Calculated properties

Q: What does DFT (r2SCAN) give for HgTlGaSnBr$_4$ [Cm]?
A: The mean bond length between the Ga site and its 5 nearest neighbours is 3.009 Å.